Simulation summary

r²SCAN+U predicts that LiFeV(P2O7)2 in P1 has a mean Bader basin volume (Li) of 3.5 Å³, a mean Bader basin volume (Fe) of 7.5 Å³, a mean Bader basin volume (V) of 6.8 Å³, a mean Bader basin volume (P) of 2.8 Å³ and a mean Bader basin volume (O) of 15.8 Å³.
r²SCAN gives monoclinic RuLaCa₂C₄ in C2/m a unscreened plasma energy of free electrons of 2.51 eV, a least unscreened plasma energy over polarisations of 1.90 eV, a lowest plasmon of 10.29 eV, a sunlight absorbed by an opaque piece of 60 %, a daylight through a 10 nm film of 32 % and a width of hyperbolic range of 0.00 eV.